Calculated properties

Task: estimate the r2SCAN+rVV10 result for CsSiHTeSe [Cm, no. 8].
Answer: electron effective mass for density of states calculations 1.2 mₑ, conduction band effective density of states Nc at 300 K 3.4e+19 cm^-3, energy separation to the next conduction band 2.11 eV, mh 1.0 mₑ, density-of-states mass md* for holes 2.4 mₑ and effective density of states at the valence band edge at 300 K 9.5e+19 cm^-3

Q: What does r2SCAN+U give for β-RbMnCl3·2H2O?
A: The electron effective mass for density of states calculations is 0.46 mₑ, the conduction band effective density of states Nc at 300 K is 7.8e+18 cm^-3, the energy separation to the next conduction band of the same spin is 0.11 eV, the mh is 37 mₑ, the density-of-states mass md* for holes is 13 mₑ and the effective density of states at the valence band edge at 300 K is 1.2e+21 cm^-3.

Task: estimate the r2SCAN meta-GGA result for RaGa2As2O7 [R32, no. 155].
Answer: electron effective mass for density of states calculations 6.6 mₑ, conduction band effective density of states Nc at 300 K 4.3e+20 cm^-3, energy separation to the next conduction band 0.54 eV, mh 4.4 mₑ, density-of-states mass md* for holes 6.1 mₑ and effective density of states at the valence band edge at 300 K 3.7e+20 cm^-3

Task: estimate the r2SCAN meta-GGA result for Fr2NaIrF6 [Fm-3m, no. 225].
Answer: electron effective mass for density of states calculations 3.8 mₑ, conduction band effective density of states Nc at 300 K 1.9e+20 cm^-3, energy separation to the next conduction band 0.34 eV, mh 26 mₑ, density-of-states mass md* for holes 43 mₑ and effective density of states at the valence band edge at 300 K 7.1e+21 cm^-3

Q: What does r2SCAN+U give for Sr3MnSn2O9 [P-3m1]?
A: The electron effective mass for density of states calculations is 0.64 mₑ, the conduction band effective density of states Nc at 300 K is 1.3e+19 cm^-3, the energy separation to the next conduction band of the same spin is 0.51 eV, the mh is 2.0 mₑ, the density-of-states mass md* for holes is 4.9 mₑ and the effective density of states at the valence band edge at 300 K is 2.7e+20 cm^-3.

Q: What does r2SCAN+rVV10 give for ordered Rb0.5K1.5CuP [Pm, no. 6]?
A: The electron effective mass for density of states calculations is 0.49 mₑ, the conduction band effective density of states Nc at 300 K is 8.5e+18 cm^-3, the energy separation to the next conduction band is 0.47 eV, the mh is 3.9 mₑ, the density-of-states mass md* for holes is 4.5 mₑ and the effective density of states at the valence band edge at 300 K is 2.4e+20 cm^-3.

Q: What does r2SCAN+rVV10 give for Rb3ThCl7 [Cm]?
A: The electron effective mass for density of states calculations is 28 mₑ, the conduction band effective density of states Nc at 300 K is 3.6e+21 cm^-3, the energy separation to the next conduction band is 0.05 eV, the mh is 4.3 mₑ, the density-of-states mass md* for holes is 9.3 mₑ and the effective density of states at the valence band edge at 300 K is 7.1e+20 cm^-3.

Q: What does r2SCAN+rVV10 give for Na5TaS4Cl2 [Amm2, no. 38]?
A: The electron effective mass for density of states calculations is 2.0 mₑ, the conduction band effective density of states Nc at 300 K is 7e+19 cm^-3, the energy separation to the next conduction band is 0.01 eV, the mh is 1.4 mₑ, the density-of-states mass md* for holes is 2.8 mₑ and the effective density of states at the valence band edge at 300 K is 1.2e+20 cm^-3.

Q: What does r2SCAN+rVV10 give for CuMoTeO6 [P-42_1m, no. 113]?
A: The electron effective mass for density of states calculations is 3.8 mₑ, the conduction band effective density of states Nc at 300 K is 1.9e+20 cm^-3, the energy separation to the next conduction band of the same spin is 0.00 eV, the E_CBM(opposite spin) − E_CBM is 2.08 eV, the mh is 3.3 mₑ and the density-of-states mass md* for holes is 5.5 mₑ.

Task: estimate the r2SCAN+rVV10 result for C12H8CoN10 [C2/m, no. 12].
Answer: electron effective mass for density of states calculations 6.9 mₑ, conduction band effective density of states Nc at 300 K 4.6e+20 cm^-3, energy separation to the next conduction band of the same spin 0.00 eV, E_CBM(opposite spin) − E_CBM 0.03 eV, density-of-states mass md* for holes 16 mₑ and effective density of states at the valence band edge at 300 K 1.5e+21 cm^-3

Task: estimate the r2SCAN+rVV10 result for ZrGeTe3 [Pnma].
Answer: electron effective mass for density of states calculations 1.9 mₑ, conduction band effective density of states Nc at 300 K 6.6e+19 cm^-3, energy separation to the next conduction band 0.00 eV, mh 0.74 mₑ, density-of-states mass md* for holes 1.3 mₑ and effective density of states at the valence band edge at 300 K 3.6e+19 cm^-3

Task: estimate the r2SCAN meta-GGA result for Ta9O21(PO4) [I-4, no. 82].
Answer: electron effective mass for density of states calculations 2.8 mₑ, conduction band effective density of states Nc at 300 K 1.2e+20 cm^-3, energy separation to the next conduction band 0.00 eV, mh 4.6 mₑ, density-of-states mass md* for holes 4.7 mₑ and effective density of states at the valence band edge at 300 K 2.6e+20 cm^-3